We ran r2SCAN+rVV10 on a disordered solid solution of Nb0.75Mo0.25Se2 (space group P63/mmc) and found that its mean nearest-neighbor Mo–Se bond distance is 2.56 Å and its mean nearest-neighbor Nb–Se bond distance is 2.60 Å.